Compound	Symmetry	System	Functional	Remark	Defect formation energy [eV]
hexagonal TiNb$_{2}$Zn$_{6}$	P6/mmm	neutral Ti on the Nb site, 27-atom cell, from the pure elements	r²SCAN	-	-0.47
cubic ScRhNiZn	F$\bar{4}$3m	neutral Rh on the Sc site, 32-atom cell, from the pure elements	r2SCAN+rVV10	-	2.16
vacancy-ordered double perovskite cesium hexabromotellurate	-	neutral Br monovacancy, 36-atom cell, from the pure elements	HSE	doubtful: it includes the strain energy of another functional's geometry	1.44
monoclinic NbW$_{3}$S$_{3}$Se$_{5}$	Pm	neutral Se monovacancy (site 4 of 5), 24-atom cell, from the pure elements	LAK	doubtful: it includes the strain energy of another functional's geometry	2.11
cubic Ti$_{6}$Ga$_{2}$O	Fm$\bar{3}$m	neutral native O interstitial, 36-atom cell, from the pure elements	HSE	doubtful: it includes the strain energy of another functional's geometry	-2.70
In2S5	Cc	neutral S interstitial, 28-atom cell, In-rich	PET-OMat-S (machine-learned potential)	doubtful: this method may have relaxed the cell to another structure than the given one	1.87
Ba3Au2Zn2P4	P-3m1	neutral Ba vacancy (next to 6 Au and 6 P), 33-atom cell, from the pure elements	r2SCAN+SOC	doubtful: it includes the strain energy of another functional's geometry	3.59
rhombohedral Ag$_{4}$Sn$_{3}$Se$_{8}$	R$\bar{3}$m	neutral Se monovacancy (4-fold site), 30-atom cell, from the pure elements	PET-MAD-S 1.6 (machine-learned potential)	-	2.29
Mg3HfPd4	P4/mmm	neutral Mg-on-Pd antisite (next to 8 Mg and 6 Pd), 32-atom cell, from the pure elements	GGA-PBEsol	-	1.27
TaSn3S7Se	P3m1	neutral Se-on-Sn antisite (site 3 of 3), 36-atom cell, from the pure elements	vdW-DF3-opt2	doubtful: it includes the strain energy of another functional's geometry	1.90
PbBrI	R-3m	neutral Cu interstitial, 24-atom cell, from the pure elements	r2SCAN+D3(BJ)	-	2.29
tetragonal La$_{2}$AgAl$_{7}$	P$\bar{4}$m2	neutral Al monovacancy (site 5 of 5), 30-atom cell, from the pure elements	GGA-PBEsol	-	0.65